At the r²SCAN level, Ca2RhSi (P-1) shows a magnetic moment of 0.00 μB/atom.
At the r²SCAN level, the (0001) surface of Ni3Ga2As (P-6m2) (no spin) shows a vacuum work function of 4.80 eV.
At the GGA-PBEsol level, In2IrCo3Ti2 (#224) shows a maximum local magnetic moment of 0.78 μB, a saturation magnetization of 0.21 T, a magnitude of the spin polarisation P at the Fermi energy of 88 % and a FM stabilisation energy against the most favourable competing order of 6 meV per magnetic atom.
According to r²SCAN, the (0001) PdRu3Fe4 surface (#187) has a γ_surf of 2.20 J/m².
At the r²SCAN level, Ga5Ti3Ba (#12) shows a formation energy from the elements of -0.49 eV/atom.
According to r²SCAN+rVV10, SnBe2Ag2S5 (#4) has a formation energy from the elements of -0.63 eV/atom.
At the r²SCAN level, GeMoO4 (#9) (remark: the magnetic order is undecided) shows a maximum local magnetic moment of 0.15 μB, a saturation magnetization of 0.00 T and a FM stabilisation energy against the most favourable competing order of 0.0 meV per magnetic atom.
At the r²SCAN+rVV10 level, Nb2Ag2S5 (#62) shows a mass density of 5.45 g/cm³, an E_hull (compound itself excluded from the hull) of 20 meV per atom and a cohesive energy (E_coh) of 4.77 eV/atom.